Q: What does DFT-r2SCAN give for the H–vacancy complex (Hᵢ–V_As) in cubic BAs (charge state +1, C_3v symmetry)?
A: The H–B bond length at the defect (64-site supercell, single k-point) is 1.204 Å and the net μ_spin is 1 μ_B.